F at the N position (F_N) (site 3 of 3) in Ti₃CN₂ (space group P1̄) (site fraction 1/12) was studied in DFT (LDA), where its electronic density of states near the Fermi level (within about 0.4 eV) equals 0.357 states/eV per atom.

Within DFT-r2SCAN, the (101̄0) wurtzite AlN surface (space group P6₃mc) (d_slab = 16.3 Å) (remark: doubtful: it includes the strain energy of another functional's geometry) is found to have an E_surf of 2.38 J m-2.